First-principles data

Si-O bond breaking by HF (aqueous, SiO_xN_y cluster model Si(NH2)3-OSiH3), explicit solvation by 3 further H2O, 1 mol dm⁻³ etchant, by an associative mechanism | PBE0-D3(BJ)/SMD//B3LYP-D4 (remark: this method missed its lab check; probably overstates the barrier, as another protonated group would leave first) | Gibbs energy barrier at 25 °C (largest rise from the reactants or any minimum reached first, even off the path) 75.2 kJ/mol | log10 of the Eyring rate per bond in s⁻¹ (25 °C, 1 mol/L of etchant) -0.4
aqueous oxidation of the Si-Si bond of SiH(GeH3)(SiH3)-SiH3 (a cluster model of SiGe) by HO2⁻, 3 additional explicit water molecules, 1 M etchant, stepwise oxidation | PBE0-D3(BJ)/SMD//B3LYP-D4 (remark: this method missed its lab check) | Gibbs energy barrier at 25 °C (largest rise from the reactants or any minimum reached first) 43.5 kJ/mol | log10 of the Eyring rate per bond in s⁻¹ (25 °C, 1 mol/L of etchant) 5.2
aqueous cleavage of the Si-O bond of SiF2-O in the ring SiF2O(SiH2O)3 (a cluster model of SiO2) by water, associative mechanism in pure water, 3 extra explicit H2O, alternative to the lowest-energy path found | PBE0-D3(BJ)/SMD//B3LYP-D4 (remark: this method missed its lab check) | Gibbs energy barrier at 25 °C (largest rise from the reactants or any minimum reached first) 47.5 kJ/mol
aqueous-phase oxidation of SiH2(GeH3)-GeH3 (a model cluster for SiGe) with H2O2 at the Si-Ge bond, 3 additional explicit water molecules, 1 M etchant, stepwise oxidation | PBE0-D3(BJ)/SMD//B3LYP-D4 (remark: this method missed its lab check; ωB97M-V's barriers for Ge and SiGe are far above those from measured etch rates) | Gibbs energy barrier at 25 °C (largest rise from the reactants or any minimum reached first) 115.1 kJ/mol | log10 of the Eyring rate per bond in s⁻¹ (25 °C, 1 mol/L of etchant) -7.4
the aqueous oxidation of the Si-Si bond of SiH2-SiH2 in the ring SiH2(SiH2)3 (a cluster model of amorphous silicon) by peracetic acid, 3 further explicit waters, etchant at 1 mol/L, an alternative to the lowest path found, one-step oxidation | LC-ωPBE-D3(BJ)/SMD//B3LYP-D4 (remark: this method missed its lab check) | Gibbs energy barrier at 25 °C (largest rise from the reactants or any minimum reached first) 110.3 kJ/mol
the aqueous cleavage of the Si-O bond of SiF3-OSiF3 (a cluster model of SiO2) by acid hydrolysis with H3O⁺, 3 further explicit waters, etchant at 1 mol/L, associative path | PBE0-D3(BJ)/SMD//B3LYP-D4 (remark: this method missed its lab check; probably too high, as the hydronium must stay beside the bond) | Gibbs energy barrier at 25 °C (largest rise from the reactants or any minimum reached first) 65.6 kJ/mol | log10 of the Eyring rate per bond in s⁻¹ (25 °C, 1 mol/L of etchant) 1.3
the aqueous cleavage of the Si-N bond of Si(OH)3-NHSiH3 (a cluster model of silicon nitride) by H2PO4⁻, 3 further explicit waters, etchant at 1 mol/L, associative path | ωB97M-V/SMD//B3LYP-D4 (remark: this method missed its lab check; ωB97M-V's Si-N barriers are far below those from measured etch rates) | Gibbs energy barrier at 25 °C (largest rise from the reactants or any minimum reached first) 60.9 kJ/mol | log10 of the Eyring rate per bond in s⁻¹ (25 °C, 1 mol/L of etchant) 2.1 | log10 of the second-order Eyring rate constant per bond in L mol⁻¹ s⁻¹ (25 °C, dilute limit) 2.1
HF2⁻-induced Si–N bond scission at the Si(NH2)2-NH unit of the silicon nitride model ring Si(NH2)2NH(SiH2NH)2 in water, explicit solvation by 3 further H2O, 1 mol dm⁻³ etchant, by an associative mechanism | r2SCAN-D4/SMD//B3LYP-D4 (remark: this method missed its lab check; ωB97M-V's Si-N barriers are far below those from measured etch rates) | Gibbs energy barrier at 25 °C (largest rise from the reactants or any minimum reached first) 35.5 kJ/mol | log10 of the Eyring rate per bond in s⁻¹ (25 °C, 1 mol/L of etchant) 6.6
Ge–Ge oxidation in Ge(GeH3)F2–GeH3 (Ge cluster model) by CH3CO3H(aq), +3 explicit H2O, 1 M etchant, 1-step oxidation, alternative to the lowest route found | r2SCAN-D4/SMD//B3LYP-D4 (remark: this method missed its lab check; ωB97M-V's barriers for Ge and SiGe are far above those from measured etch rates) | Gibbs energy barrier at 25 °C (largest rise from the reactants or any minimum reached first) 58.3 kJ/mol
aqueous-phase oxidation of GeH(GeH3)(SiH3)-SiH3 (a model cluster for SiGe) with H2O2 at the Ge-Si bond, 3 additional explicit water molecules, 1 M etchant, stepwise oxidation | r2SCAN-D4/SMD//B3LYP-D4 (remark: this method missed its lab check; ωB97M-V's barriers for Ge and SiGe are far above those from measured etch rates) | Gibbs energy barrier at 25 °C (largest rise from the reactants or any minimum reached first) 106.5 kJ/mol | log10 of the Eyring rate per bond in s⁻¹ (25 °C, 1 mol/L of etchant) -5.9
aqueous cleavage of the Hf-O bond of Hf(OH)3-OTi(OH)3 (a cluster model of doped or mixed HfO2) by HF2⁻, with 3 more explicit water molecules and 1 mol dm⁻³ etchant, entering group attaches to the metal first, not the most favourable route found | ωB97M-V/SMD//B3LYP-D4 (remark: this method missed its lab check; the vibrations don't confirm a saddle; the metal has fewer neighbors than in many solids, so may react far more easily than its film; the metal may hold too few waters; ωB97M-V's barriers on metals are below measured ones; forms with a further bridge, which can be much lower, were left out) | Gibbs energy barrier at 25 °C (largest rise from the reactants or any minimum reached first) 80.3 kJ/mol
rupture by the aqueous OH⁻ anion of the silicon-silicon bond in the Si(OSiH3)2(SiH3)-SiH3 cluster used to model silicon covered by its native oxide, explicit solvation by 3 further H2O, 1 mol dm⁻³ etchant, by an associative mechanism | PBE0-D3(BJ)/SMD//B3LYP-D4 (remark: this method missed its lab check; rough, as its top isn't a saddle) | Gibbs energy barrier at 25 °C (largest rise from the reactants or any minimum reached first) 40.1 kJ/mol | log10 of the Eyring rate per bond in s⁻¹ (25 °C, 1 mol/L of etchant) 5.8